r2SCAN predicts that the (10-10) surface of Mg2Ir3Sb (space group P-3m1) (7.7 Å film) has a mean distance to the closest neighbouring atom of 2.592 Å, a separation of the film's two opposite outermost atomic planes of 6.558 Å and a minimum distance between any two atoms of 2.520 Å.

v2-sregTM gives Oᵢ[0] in trigonal Mo₃TaSe₇Te (space group P3m1, no. 156) (36-atom supercell) (remark: doubtful: the cells may differ in a second way, such as a distortion that only some of them made, so their differences needn't come from the stated change) a density of states within about 0.4 eV of the Fermi energy of 0.254 states/eV per atom.

optB88-vdW predicts that Co_Al (next to 8 Al and 4 Ti) in r-Al₂Ti (1 of 16 replaced) (remark: doubtful: it includes the strain energy of another functional's geometry) has a substitution energy of 0.2 eV.

SCAN predicts that tetragonal ordered AlP₀.₂Sb₀.₈ (space group I4̄, no. 82) has a calculated largest spacing between adjacent energy levels near the Fermi level of 1.415 eV and a calculated gap between the highest occupied and lowest unoccupied levels of 1.415 eV.

PBEsol gives the (010) surface of Rb4Au2O (space group C2/m) (10.8 Å film) a surface energy of 0.2 J/m^2.

LDA predicts that rhombohedral InZnAsTe (112̄0) (space group R3m, no. 160) (slab thickness = 4.3 Å) has a calculated energy band gap of 1.8 eV.

PBEsol gives Nᵢ[0] in trigonal Ir₂CaBa₃O₉ (space group P3̄m1, no. 164) (pure-element reservoirs, 30-atom supercell) (remark: doubtful) a defect formation energy of 2.6 eV.

r2SCAN gives tetragonal SnAg₃ (1 0 0) (space group I4/mmm, no. 139) (slab thickness = 4.2 Å) (remark: doubtful: the k-mesh, or the interpolation on it, may be too coarse) a WF of 4.3 eV.